Calculated properties

| crystal | symmetry | method | longitudinal speed of sound in a polycrystal [km/s] | transverse speed of sound in a polycrystal [km/s] | elastic Debye temperature [K] |
|---|---|---|---|---|---|
| FrAsN2 | Fd-3m | PBEsol | 5.067 | 3.023 | 385.3 |
| HfZr2Ir6Pt3 | C2/m | PBEsol | 5.219 | 3.005 | 399.7 |